Calculated properties

At the PBEsol level, a single Rh adatom on W(211) shows a distance to the nearest W atom (at its lowest site) of 2.47 Å, a height above the clean surface's outermost atom (at its lowest site) of 1.14 Å, a Bader charge (at its lowest site) of -0.66 e and a magnitude of its Hirshfeld spin moment (at its lowest site) of 0.00 μB.